First-principles data

When tetragonal Ba<sub>7</sub>InO<sub>2</sub>Sb<sub>2</sub> in #139 is calculated with r2SCAN+rVV10, the total magnetic moment per atom is 0.00 μ_B/atom. We ran r²SCAN on rhombohedral Au<sub>6</sub>CoZn<sub>12</sub> in #166 and found that its total magnetic moment per atom is 0.00 μ_B/atom. When monoclinic FeKO<sub>5</sub>Pa in #15 is calculated with r2SCAN+U, the total magnetic moment per atom is 0.00 μ_B/atom. When cubic CuMn<sub>4</sub>NiSe<sub>8</sub> in #216 is calculated with r²SCAN, the total magnetic moment per atom is 0.93 μ_B/atom. When trigonal Am<sub>6</sub>Ge<sub>2</sub>MnS<sub>14</sub> in #143 is calculated with r²SCAN, the total magnetic moment per atom is 1.78 μ_B/atom. When triclinic C<sub>24</sub>H<sub>26</sub>Cl<sub>2</sub>CoN<sub>4</sub>O<sub>16</sub> in #2 is calculated with r2SCAN+rVV10, the total magnetic moment per atom is 0.04 μ_B/atom. We ran r2SCAN+U on monoclinic Bi<sub>2</sub>NiO<sub>6</sub>Zr in #14 and found that its total magnetic moment per atom is 0.00 μ_B/atom. We ran r2SCAN+U on monoclinic strontium manganite in #15 and found that its total magnetic moment per atom is 0.00 μ_B/atom. We ran r²SCAN on tetragonal Ge<sub>4</sub>La<sub>5</sub>Sc<sub>4</sub> in #87 and found that its total magnetic moment per atom is 0.45 μ_B/atom. We ran r²SCAN on orthorhombic ordered BaGa<sub>0.25</sub>Al<sub>0.75</sub> in #25 and found that its total magnetic moment per atom is 0.29 μ_B/atom. When monoclinic CaO<sub>6</sub>SbSr<sub>2</sub> in #14 is calculated with r²SCAN, the total magnetic moment per atom is 0.10 μ_B/atom. We ran r²SCAN on monoclinic CuIrO<sub>5</sub>Pb in #15 and found that its total magnetic moment per atom is 0.00 μ_B/atom.